DFT results

We ran r²SCAN+rVV10 on the band of the skeletal bend at N bonded to two C and Si (mixed with the motion of the slab's own bonds; skeletal bend at Si bonded to N and three Si; the lower in wavenumber of 2 such; one mode per cell) at the reacting site after the step Hf(NEtMe)4 → Hf(NEtMe)3* + NEtMe* on p(2×2) asymmetric-dimer phase of bare Si(100) (supercell cross-section 1.2 nm²) (remark: the product may have lower forms; less sure, as it couples to atoms that were held) and found that its relative weight of the specified vibration in the band is 31 %.
When the band of the bend of NH bonded to two Si (the lower in wavenumber of 2 such; one mode per cell) at the reacting site before the step N-H* + SiMe2(NMe2)2 → N-SiMe2(NMe2)* + HNMe2 on (0001)-oriented β-Si₃N₄ with 6.0 NH₂ and 6.0 NH surface species per nm² (supercell cross-section 1.5 nm²) is calculated with r²SCAN+rVV10 (remark: less sure, as it couples to atoms that were held), the relative weight of the specified vibration in the band is 79 %.
We ran r²SCAN+rVV10 on the band of the bend of OH bonded to Al (mixed with the torsion of OH2 bonded to Al; the higher in wavenumber of 2 such; 5 modes per cell) on AlN(0001) surface with 75% of the surface Al sites terminated by OH and 25% by H₂O (supercell cross-section 1.0 nm²) (remark: the slab has an unscreened polarization field; noisy force constants) and found that its relative weight of the specified vibration in the band is 67 %.
We ran r²SCAN+rVV10 on the band of the Hf-O stretch of OH bonded to two Hf (mixed with the skeletal bend at Hf bonded to two Cl and four O; one mode per cell) at the reacting site after the step O-HfCl3* + H2O → O-HfCl2(OH)* + HCl (earlier: HfCl4 binds at O-H and loses Cl as HCl) on hydroxylated monoclinic HfO₂(1̄11) with terminal and bridging OH densities of 2.3 and 2.3 nm⁻² respectively (supercell cross-section 1.3 nm²) (remark: the product may have lower forms; less sure, as it couples to atoms that were held) and found that its relative weight of the specified vibration in the band is 44 %.
We ran r²SCAN+rVV10 on the band of the antisymmetric Si-C stretch of CH3 bonded to Si (mixed with the rock of CH3 bonded to Si; motion of the slab's own bonds; the lower in wavenumber of 2 such; one mode per cell) at the reacting site after the step N-H* + SiMe3(NMe2) → N-SiMe3* + HNMe2 on α-cristobalite SiO₂(101) slab bearing 4.9 NH₂ per square nanometer of surface (supercell cross-section 1.6 nm²) (remark: one of several forms of this termination; the product may have lower forms; less sure, as it couples to atoms that were held) and found that its relative weight of the specified vibration in the band is 41 %.
When the band of the bend of OH bonded to two Ga (mixed with the bend of OH bonded to Ga; the 4th highest in wavenumber of 6 such; 2 modes per cell) on hydroxyl-terminated beta-Ga₂O₃(010) with 5.8 terminal and 5.8 bridged OH per nm² (supercell cross-section 1.4 nm²) is calculated with r²SCAN+rVV10 (remark: noisy force constants), the relative weight of the specified vibration in the band is 74 %.
We ran r²SCAN+rVV10 on the band of the twist of CH2 bonded to C and S (mixed with the rock of CH3 bonded to C; one mode per cell) at the reacting site after the step EtSH → SEt* + H* (EtSH dissociates at a bond to H) on pristine Ru(0001) (supercell cross-section 1.0 nm²) (remark: the product may have lower forms) and found that its relative weight of the specified vibration in the band is 51 %.
We ran r²SCAN+rVV10 on the band of the symmetric Mo-F stretch of F bonded to Mo (mixed with the bend of OH bonded to two Al; one mode per cell) at the reacting site after the step O-H* + O-MoF5* → (O)2MoF4* + HF (earlier: MoF6 binds at O-H and loses F as HF) on hydroxylated α-Al₂O₃(0001) with a bridging OH density of 15.3 nm⁻² (supercell cross-section 1.4 nm²) (remark: the product may have lower forms; less sure, as it couples to atoms that were held) and found that its relative weight of the specified vibration in the band is 49 %.
We ran r²SCAN+rVV10 on the band of the skeletal bend at CH bonded to two C (mixed with the skeletal bend at CH bonded to two C and Cu; the 4th highest in wavenumber of 5 such; one mode per cell) at the reacting site after the step aniline → NHPh* + H* (aniline dissociates at a bond to H) on bare Cu(111) (0.9 nm² cell) (remark: the product may have lower forms) and found that its relative weight of the specified vibration in the band is 41 %.
When the band of the torsion of CH3 bonded to N (mixed with the skeletal bend at Hf bonded to Ge and three N; 3 modes per cell) at the reacting site after the step Ge-H* + Hf(NMe2)4 → Ge-Hf(NMe2)3* + HNMe2 on H-terminated Ge(100)-(2×1) (one H per dimer atom) (supercell cross-section 1.3 nm²) is calculated with r²SCAN+rVV10 (remark: the product may have lower forms), the relative weight of the specified vibration in the band is 64 %.
When the band of the skeletal bend at Sn bonded to two F and four O (mixed with the symmetric Sn-F stretch of F bonded to two Sn; 2 modes per cell) on fluorinated rutile SnO2(110), with 4.7 terminal F and 4.7 bridging F per nm² (1.3 nm² cell) is calculated with r²SCAN+rVV10, the relative weight of the specified vibration in the band is 44 %.
When the band of the bend of OH bonded to three La (mixed with the skeletal bend at OH bonded to three La; antisymmetric La-O stretch of OH bonded to three La; the 6th highest in wavenumber of 6 such; 10 modes per cell) on hydroxylated hexagonal La₂O₃(0001) with 10.0 × 10¹⁴ OH per cm² (supercell cross-section 1.2 nm²) is calculated with r²SCAN+rVV10 (remark: one of several forms of this termination; less sure, as it couples to atoms that were held), the relative weight of the specified vibration in the band is 68 %.
We ran r²SCAN+rVV10 on the band of the bend of OH bonded to Hf and Zr (mixed with the Hf-O stretch of OH bonded to Hf and Zr; the 3rd highest in wavenumber of 3 such; one mode per cell) at the reacting site after the step O-H* + HfCl4 → O-HfCl3* + HCl on hydroxylated monoclinic ZrO2(-111), with 4.5 bridging OH per nm² (1.3 nm² cell) (remark: the product may have lower forms) and found that its relative weight of the specified vibration in the band is 55 %.
We ran r²SCAN+rVV10 on the band of the rock of CH3 bonded to C (mixed with the C-C stretch of CH3 bonded to C; one mode per cell) at the reacting site after the step EtSH → SEt* + H* (EtSH dissociates at a bond to H) on pristine Co(0001) (supercell cross-section 0.8 nm²) (remark: the product may have lower forms) and found that its relative weight of the specified vibration in the band is 57 %.
When the band of the rock of CH3 bonded to Si (mixed with the antisymmetric Si-C stretch of CH3 bonded to Si; the 2nd highest in wavenumber of 3 such; 2 modes per cell) at the reacting site after the step O-H* + SiMe3(NMe2) → O-SiMe3* + HNMe2 on hydroxylated wurtzite ZnO(0001) (5.6 bridging OH/nm²) (supercell cross-section 1.1 nm²) is calculated with r²SCAN+rVV10 (remark: the slab has an unscreened polarization field; the product may have lower forms), the relative weight of the specified vibration in the band is 70 %.
We ran r²SCAN+rVV10 on the band of the bend of GeH bonded to two Ge and Si (mixed with the bend of GeH bonded to Ge and two Si; 2 modes per cell) on Si0.5Ge0.5(100), with OH on each dimer's Si and H on its Ge, on alternate sides of the row (supercell cross-section 1.2 nm²) (remark: one random arrangement of the alloy) and found that its relative weight of the specified vibration in the band is 70 %.